VMoC (P3m1, trigonal) by vdW-DF-cx -> DOS near E$_F$ (about ±0.4 eV) 0.512 states/eV per atom
CrRh$_6$Sn (P4/mmm, tetragonal), antimony atom occupying a tin lattice site, 1-in-4 replacement by DFT (PBEsol) -> DOS near E$_F$ (about ±0.4 eV) 0.841 states/eV per atom, near-E$_F$ spin polarization 13.86 %, net spin magnetic moment per cell 2.139 Bohr magnetons, largest atomic spin magnetic moment 0.980 Bohr magnetons
Hf3Ta2S3Se7 (P3m1), Sb substituting for Se (site 4 of 7), 1 in 21 by rVV10 -> DOS near E$_F$ (about ±0.4 eV) 0.407 states/eV per atom
Fe$_4$PtNi$_3$ (Pmma, orthorhombic), neutral interstitial oxygen atom, 32-atom supercell by DFT (PBEsol) -> DOS near E$_F$ (about ±0.4 eV) 0.896 states/eV per atom, near-E$_F$ spin polarization -23.04 %, net spin magnetic moment per cell 50.27 Bohr magnetons, largest atomic spin magnetic moment 2.683 Bohr magnetons